Calculations on Bi2Ti2O7 (I-42d) with Meep, on r2SCAN with the gap of HSE06 yield a wire-grid extinction ratio (ER) at λ = 248 nm of 45.4 dB and a 248 nm transmittance as a wire-grid polarizer of 37 %.

Calculations on trigonal Cr<sub>2</sub>ZrVO<sub>6</sub> (P-31c) with HSE yield a calculated band-gap energy of 2.31 eV.